C2H7NS in Cc, #9
functional: r²SCAN+rVV10
H–N nearest-neighbor distance: 1.05 Å
C–H nearest-neighbor distance: 1.09 Å
C–S nearest-neighbor distance: 1.82 Å

InAuPdNi in F-43m, #216
functional: r²SCAN
Ni–Au nearest-neighbor distance: 2.73 Å
Ni–In nearest-neighbor distance: 2.73 Å
Pd–Au nearest-neighbor distance: 2.73 Å

ordered ScAs0.25P0.75 in Cmmm, #65
functional: r²SCAN
Sc–P nearest-neighbor distance: 2.65 Å
Sc–As nearest-neighbor distance: 2.70 Å

InCs4AsCl12 in P4/mmm, #123
functional: r²SCAN+rVV10
As–Cl nearest-neighbor distance: 2.26 Å
In–Cl nearest-neighbor distance: 2.52 Å
Cs–Cl nearest-neighbor distance: 3.48 Å